Ni₄AgBi₅ in Cmcm, no. 63, (001) slab, slab: large; RPBE (remark: relaxed again to a volume 8% larger than its try's); adsorption energy of COOH by RPBE -0.91 eV; adsorption energy of HCOO by RPBE -1.41 eV; adsorption energy of COOH less that of HCOO by RPBE 0.50 eV
PdBi2 in I4/mmm, (001) surface; RPBE; adsorption energy of COOH by RPBE 0.57 eV; adsorption energy of HCOO by RPBE -0.35 eV; adsorption energy of COOH less that of HCOO by RPBE 0.91 eV
Cu₂Cd₄ZnInS₈ in P4̄2m, no. 111, (110) slab, slab: large; RPBE; adsorption energy of COOH by RPBE -0.81 eV; adsorption energy of HCOO by RPBE -0.21 eV; adsorption energy of COOH less that of HCOO by RPBE -0.59 eV
Ta₂NiAs in P2₁/m, no. 11, (100) slab; RPBE; adsorption energy of COOH by RPBE -1.34 eV; adsorption energy of HCOO by RPBE -2.02 eV; adsorption energy of COOH less that of HCOO by RPBE 0.67 eV
Hf₂Ni₁₂P₇ in P6̄, no. 174; RPBE; adsorption energy of COOH by RPBE -1.61 eV; adsorption energy of HCOO by RPBE -2.80 eV; adsorption energy of COOH less that of HCOO by RPBE 1.200 eV
Nd₃Ni₄As₄ in Immm, no. 71, (107) slab; RPBE; adsorption energy of COOH by RPBE -1.53 eV; adsorption energy of HCOO by RPBE -2.36 eV; adsorption energy of COOH less that of HCOO by RPBE 0.83 eV
CoTeS in Pca2₁, no. 29, (100) slab, slab: large; RPBE; adsorption energy of COOH by RPBE -0.05 eV; adsorption energy of HCOO by RPBE -0.36 eV; adsorption energy of COOH less that of HCOO by RPBE 0.31 eV
Ni₃GaSb in P6̄m2, no. 187, (0001) slab; RPBE; adsorption energy of COOH by RPBE -0.91 eV; adsorption energy of HCOO by RPBE -1.76 eV; adsorption energy of COOH less that of HCOO by RPBE 0.85 eV
Re₂Au₄Al₂Si in I4/mmm, no. 139, (001) slab, slab: large; RPBE; adsorption energy of COOH by RPBE 0.15 eV; adsorption energy of HCOO by RPBE -0.16 eV; adsorption energy of COOH less that of HCOO by RPBE 0.31 eV
FeSi in Pm-3m, (110) surface, slab: large; RPBE; adsorption energy of COOH by RPBE -0.48 eV; adsorption energy of HCOO by RPBE -1.01 eV; adsorption energy of COOH less that of HCOO by RPBE 0.53 eV
TiCo₆Ge₆ in P6/mmm, no. 191, (112̄2) slab, slab: large; RPBE; adsorption energy of COOH by RPBE -1.48 eV; adsorption energy of HCOO by RPBE -1.73 eV; adsorption energy of COOH less that of HCOO by RPBE 0.24 eV
Fe₄BeGeB₂ in I4/mcm, no. 140, (001) slab, slab: large; RPBE; adsorption energy of COOH by RPBE -0.83 eV; adsorption energy of HCOO by RPBE -0.82 eV; adsorption energy of COOH less that of HCOO by RPBE -0.01 eV
NbSbS2 in R-3m, (0001) surface, slab: large; RPBE; adsorption energy of COOH by RPBE 0.01 eV; adsorption energy of HCOO by RPBE 1.02 eV; adsorption energy of COOH less that of HCOO by RPBE -1.010 eV
Cu3GeS4 in I-42m, slab: large; RPBE; adsorption energy of COOH by RPBE -0.45 eV
ReAu3AlSi in P4/nmm, (001) surface, slab: large; RPBE; adsorption energy of COOH by RPBE -0.13 eV; adsorption energy of HCOO by RPBE -0.30 eV; adsorption energy of COOH less that of HCOO by RPBE 0.17 eV
Au₄AlS₂ in P3̄, no. 147, (0001) slab; RPBE; adsorption energy of COOH by RPBE -0.71 eV
Cu24AsSe9S2 in P1, (001) surface, slab: large; RPBE (remark: relaxed again to a volume 9% larger than its try's); adsorption energy of COOH by RPBE 0.63 eV
Ag₈As in I4/mmm, no. 139, (301) slab, slab: large; RPBE; adsorption energy of COOH by RPBE 0.17 eV; adsorption energy of HCOO by RPBE -0.40 eV; adsorption energy of COOH less that of HCOO by RPBE 0.57 eV